DFT results

NbTa2C2 (space group R-3m) by r2SCAN+SOC => calculated VBM–CBM gap 0.00 eV
trigonal Ga2 Mn1 Ni3 (space group P3̄m1) by HSEsol => average DOS within approximately ±0.2 eV of the Fermi level 0.356 states/eV per atom, spin polarization around the Fermi energy -35.32 %, maximum local spin moment 4.117 μ_B